DFT results

* wurtzite CoO(0001) with 5.7 bridging OH per nm² (a model of cobalt's native oxide) versus methylated amorphous SiO2 (a model of SiOCH), with 2.8 Si-CH3 and 1.4 OH per nm², initial uptake of bis(ethylcyclopentadienyl)ruthenium after the inhibitor butanethiol (100 Pa; a full layer wherever it stays), precursor at 10 Pa: transition-state theory on HSE06-D3(BJ)//r²SCAN+rVV10 (no better than guessing on published processes) (remark: r2SCAN+rVV10 missed its lab check on sticking probabilities; first steps on ideal surfaces, not a film's selectivity; one patch of a glass that a learned potential made; the limits are for a further step that takes 1 s or no time; the slab may have a lower form; this approach missed its lab check on selectivity; uptake on SiOCH may be too high; uptake on oxidised Co may be too low) log₁₀ of uptake rate on oxidized Co over SiOCH (lower limit, 150 °C) -60.5, upper bound on log10(r_ox-Co/r_SiOCH) at 150 °C -57.2